Calculated properties

compound & symmetry & case & method & magnetic moment [μB per atom] \\
\hline
hexagonal CeLaBr6 & P-6, no. 174 & -2% uniaxial strain along [11-20] & PBE+D3(BJ)+U & 0.12 \\